Computed values

rhombohedral GeC (R3̄m, #166), at 3 GPa
functional: PBE+D3(BJ)
directional harmonic mean hole mass ⟨1/mh*⟩⁻¹: 0.760 m0

Na2SrSiS4 (P-42c)
functional: DFT (PBEsol)
directional harmonic mean hole mass ⟨1/mh*⟩⁻¹: 1.258 m0
energy relative to the I4̄2m ordering: 106.5 meV atom⁻¹